Computed values

O hopping along Si⁰-Si²⁺-O at a Si(001)/SiO2 interface, model B (entry 35: Si-Si 2.42 Å, Si-O-Si 145°) by PET-MAD (a learned potential) → energy change in the hop 5.94 eV, migration barrier 5.94 eV
Si migration along the Si⁰-Si³⁺-O path at the Si(001)/SiO2 interface (model A, entry 2, Si-Si bond length 2.33 Å, Si-O-Si bond angle 124°) by PET-MAD (a learned potential) → energy change in the hop 0.248 eV, migration barrier 1.09 eV